Calculated properties

MgF2 (110) surface, top Mg atom (originally bonded to 5 F) carrying 1 THF, surface area of 1.58 nm² per cell | r2SCAN+rVV10 | Bader net atomic charge (NAC) of Mg: 1.79 e | Σq_Bader over the ligands: 0.02 e | Mg atom outward displacement: 0.17 Å | bond length from the Mg atom to its nearest bonded surface atom: 1.99 Å | remaining back-bond count of the Mg atom to the surface: 5
bare zinc-blende ZnS(110), C atom (bonded to 2 C and N) of intact adsorbed aniline, surface coverage 0.82 nm⁻² | r2SCAN on r2SCAN+rVV10 geometries | initial-state Bader charge of C (no core hole): 0.27 e | Q_Bader of C (final state, incl. core-hole charge): -0.86 e | adsorbate's uptake of Bader electrons in response to core ionisation (overstates the charge transfer): 0.16
Hf2Si2O5N2 (amorphous), reaction Si-O + HBr → Si-Br + H-O of one molecule with one Si-O bond, at one 1.6 Å bond picked for a low transition state and for a low product, with the attacked Si bonded to 3 O and 1 N, and the leaving O to 1 Si and 1 Hf at an angle of 137° to the bond, with the molecule beside it, before it reacts | r2SCAN+rVV10 (remark: a learned potential made the glass; other bonds change too) | Si–O distance (attacked atom to leaving atom): 1.60 Å | distance between the attacked Si and the Br of the molecule: 3.16 Å | distance between the attacking molecule's bromine and the transferring hydrogen: 1.44 Å | d(O_leaving–H_transferred): 2.84 Å
regular Zn atom (as a self-trapping site) near the interface of amorphous HfO2 on amorphous InGaZn4O7, site in the amorphous InGaZn4O7 film, 4.4 Å off interface 2, CN = 4 (O) | HISS (remark: one site in one model; shallow levels aren't counted) | q for E_VBM ≤ E_F ≤ E_CBM in a-InGaZn4O7: 0.00 e
amorphous oxide of In and Zn in the atomic ratio 1:3, O atom (bonded to 1 In and 3 Zn at 1.96 to 2.10 Å), non-defective cell, melt-quench realization 5 | HSE06 on r2SCAN geometries (remark: such values missed their lab check; a learned potential made the glass) | C_Q(¹⁷O): 3.29 MHz
NH2/NH-terminated β-Si3N4(0001) (6.0 NH2/nm², 6.0 NH/nm²), etch step (*N)2(*NH)Si(OCH3) + HCl(g) → (*N)2(*NH)SiCl + CH3OH(g) (HCl replacing OCH3), simulation cell of 1.50 nm² | transition-state theory on RPBE//r2SCAN+rVV10 (remark: r2SCAN+rVV10 missed its lab check on barriers; a higher saddle may lie on the way; the saddle may be that of another motion) | log10 of the elementary-step rate per free surface site in s⁻¹ from the gas at p = 1 Torr and T = 250 °C: -10.7 | log10 of the elementary-step rate per free surface site in s⁻¹ from the gas at p = 1 Torr and T = 600 °C: -5.0
HfO2(-111) (monoclinic, hydroxylated, terminal OH 2.3/nm², bridging OH 2.3/nm²), band of the bend of OH bonded to two Hf (the highest in wavenumber of 4 such; one mode per cell) at the reacting site after the step O-H* + SiH3(NSi2H6) → O-SiH3* + disilazane, in-plane cell area of 1.3 nm² | GGA-PBEsol (remark: not checked against measurements; the product may have lower forms) | absolute IR intensity A per cell (E-field perpendicular to the surface): 0.8 km/mol
Ge–H bond cleavage in the germanium cluster model GeH(GeH3)2-H by NH2O⁻ in aqueous solution, 1 M etchant, 3 more waters treated explicitly, associative channel | ωB97M-V/SMD//B3LYP-D4 (remark: this method missed its lab check; no saddle was found, so a constrained structure stands in for it) | Gibbs energy of activation Δ‡G for TS1 measured from the isolated reactants (formation of the Ge-O bond, 25 °C): 66.3 kJ/mol
non-crystalline In–Ga–Zn oxide with [In]:[Ga]:[Zn] = 2:1:3, Zn atom (neighbours O at 1.98, 2.04, 2.05 and 2.07 Å; nearest metal Ga at 2.86 Å; 2.27 Å from the defect) at an O vacancy (charge +2; the missing O was bonded to 1 In, 1 Ga and 2 Zn; nearest metals Zn at 2.1 Å, Zn at 2.3 Å, In at 2.4 Å, Ga at 2.4 Å and Zn at 3.3 Å) | HSE06 on r2SCAN geometries (remark: such values missed their lab check; a learned potential made the glass) | zinc-67 quadrupolar coupling C_Q: 47.2 MHz | asymmetry η_Q of the quadrupole coupling tensor: 0.17
gas-phase dissociation MoCl5(OSiMe3) → MoCl4(OSiMe3) + Cl | PBE0-D3(BJ)//ωB97X-D3(BJ) (remark: not checked against measurements) | BDE at 0 K: 1.33 eV
orthorhombic YF3 [Pnma], P_i defect | r2SCAN with HSE06 band edges (remark: a lower state may be missing; the host's gap may be too narrow) | trap level E_t − E_v (+1/0): 5.46 eV | trap depth E_c − E_t (+1/0): 4.80 eV | trap level E_t − E_v (0/-1): 6.17 eV | trap depth E_c − E_t (0/-1): 4.09 eV | trap level E_t − E_v (-1/-3): 7.43 eV | trap depth E_c − E_t (-1/-3): 2.83 eV
B1 MgO, F_O–Sc_Mg pair, lowest-energy configuration for each charge state | DD-r2SCAN (remark: the pair may not be bound; not checked against measurements) | charge-state +2 relaxation volume, Fermi level pinned to the valence band edge: 8.2 Å^3 | V_rel (q = +2, E_F = CBM): 28.9 Å^3 | sensitivity of the defect formation energy to biaxial tensile strain in the (001) plane, charge state +2, electron chemical potential at the VBM: -129 meV/% | strain derivative of the defect formation energy under uniaxial tension along [110], charge state +2, Fermi level at the VBM: -61 meV/%
a-SiO_x with x = 1.75 (simulation cell: Si40O70), reaction Si-Si + H2 → Si-H + H-Si of one molecule with one Si-Si bond, mean from a sample of 2 typical bonds | r2SCAN+rVV10 (remark: this method missed its lab check on reaction energies; the glass is a bond-switching model; many such bonds gave no path) | reaction energy relative to the gas-phase molecule and the pristine glass (negative = exothermic): 0.28 eV
HfZrO4 [Pc], C_O–La_Hf pair, polar orthorhombic phase, Hf and Zr in alternate (001) planes, charge 0, spin 1/2, on the O site with 2 Hf and 2 Zr at a mean 2.19 Å, about C1 symmetry, nucleus: Zr with 6 O at 2.05 to 2.18 Å and 1 C at 2.59 Å, 2.59 Å from the atom with the most spin | PBEsol on HSE06 geometries (remark: this charge is never the stable one; the isotropic part lacks core polarization) | anisotropic component (A∥ − A_iso)/2 of the ⁹¹Zr hyperfine tensor: -8.51 MHz
bare (111)-oriented iridium surface, N atom (bonded to H and 2 C, and to Ir of the surface) of intact adsorbed HNEt2, surface coverage 0.98 nm⁻² | RPBE ΔSCF on r2SCAN+rVV10 geometries (remark: its lab check passed, but had no case like this) | E_B(N 1s) (E_F = 0, calibrated to one experimental line): 399.67 eV
bare (0001)-oriented cobalt surface, surface Co atom (bonded to 9 Co, and to C of the adsorbate; 0.2 Å above the adsorbate-free surface's top heavy atom) beside intact adsorbed MgCp2, surface coverage 1.19 nm⁻² | RPBE ΔSCF on r2SCAN+rVV10 geometries (remark: its lab check passed, but had no case like this; partly dissociated, with a bond stretched by over 18%; at best metastable, as a reacted form is lower; about the mean of a spin-split line) | Co 2p3/2 BE shift from the substrate signal: -0.19 eV
reaction Al(CH3CH(CH2)CH3)2Cl* → Al(CH3CH(CH2)CH3)2* + Cl* on Al/Cu-terminated θ-CuAl2(101) | r2SCAN+rVV10//rev-vdW-DF2 (remark: the same calculation in rev-vdW-DF2 missed its lab check) | activation energy (E_a) relative to the adsorbed reactant state: 0.04 eV | saddle-point energy with respect to the gaseous reactant: -1.70 eV
clean (110) surface of AlAs, neutral O atom on As's site, A = 1.36 nm² per surface cell | r2SCAN+rVV10 (remark: the dopant has lost some of that site's bonds) | O Bader charge, sixth atomic layer: -1.83 e
CoH(PF3)3 on Co/Si-terminated CoSi2(110) | rev-vdW-DF2 | smallest bond length between Co of the adsorbate and Si of the surface: 2.29 Å | shortest adsorbate-surface Co-Co bond length: 2.54 Å | smallest bond length between P of the adsorbate and Co of the surface: 2.13 Å | smallest bond length between H of the adsorbate and Co of the surface: 1.66 Å | r_max(Co–P), adsorbate-internal bonds: 2.79 Å | r_max(F–P), adsorbate-internal bonds: 1.61 Å
amorphous In-Ga oxide (In:Ga = 1:1), In atom (neighbours O at 2.08, 2.08, 2.13, 2.19 and 2.23 Å; nearest metal Ga at 3.00 Å; 2.73 Å from the defect) at interstitial H (charge +1; as a hydroxyl; nearest metals Ga at 2.3 Å, Ga at 2.5 Å, In at 2.7 Å, In at 2.8 Å and Ga at 3.3 Å) | HSE06 on r2SCAN geometries (remark: such values missed their lab check, which had only other elements; a learned potential made the glass; includes a lasting rearrangement of the glass) | ¹¹⁵In nuclear quadrupole coupling constant (C_Q): -230 MHz | asymmetry η_Q of the quadrupole coupling tensor: 0.74
MoCl4* + Si* → MoCl3* + SiCl* on Si-terminated Mo5Si3(110) | harmonic transition-state theory on RPBE//rev-vdW-DF2 (remark: a bond is so stretched that an adsorbate may be little more than its pieces; the barrier may be far too high, as the path may not begin at the reactant's lowest pose; the path may not begin at the reactant's pose) | log10 of the forward rate constant in s⁻¹ at 200 °C, per site at unit coverages: 5.5 | log10 of the forward rate constant in s⁻¹ at 300 °C, per site at unit coverages: 6.9 | log10 of the forward rate constant in s⁻¹ at 400 °C, per site at unit coverages: 7.9
bare TiN(100), surface Ti atom (bonded to 5 N, and to Si of the adsorbate; level with the adsorbate-free surface's top heavy atom) beside the adsorbed product of the step SiH2I2 → SiH2I* + I*, coverage 0.86 per nm² | r2SCAN on r2SCAN+rVV10 geometries (remark: the program warned about the relaxation's electronic state; the product may have lower forms) | initial-state Bader charge of Ti (no core hole): 1.81 e | Q_Bader of Ti (final state, incl. core-hole charge): 1.42 e
diamond(100)-(2×1) with each dimer atom capped by one H, plus 4.0 nm⁻² adsorbed HF, surface area of 1.01 nm² per cell | r2SCAN+rVV10 (remark: a rebuilt layer, which a real surface needn't reach) | ⟨q_Bader⟩ before modification, surface C sites taking up 1 added H: 0.01 e | mean QTAIM (Bader) atomic charge of surface C in the modified surface, 1 added H attached: 0.03 e | starting mean length of the surviving C–C back bonds at surface C to which 1 added H will be bonded: 1.538 Å | mean bond distance from surface C carrying 1 added H to its back-bonded C neighbours, intact bonds, after modification: 1.530 Å
diamond cubic Si [Fd-3m], Ga on Si's site next to interstitial Cr, net spin 4 μB at charge +1 and 5 μB at charge 0 | DD-r2SCAN | mass-weighted atomic displacement between the relaxed +1 and 0 charge states: 1.13 amu^½ Å | largest single-atom relaxation between charge states +1 and 0: 0.07 Å